DFT results

According to r2SCAN ΔSCF on r2SCAN+rVV10 geometries, a surface Zn atom (bonded to 3 O, and to O of the adsorbate; level with the adsorbate-free surface's top heavy atom) beside reacted acetic acid (split into C2H3O2 (on Zn) and H (on O)) on adsorbate-free wurtzite-type ZnO(101̄0) (coverage 0.75 per nm²) (remark: other products may be lower) has a XPS chemical shift of Zn 2p3/2 from the substrate component of 0.58 eV, a Zn 2p3/2 initial-state shift vs. the substrate line of 0.31 eV and a final-state term of ΔEB(Zn 2p3/2) relative to the substrate peak of 0.27 eV.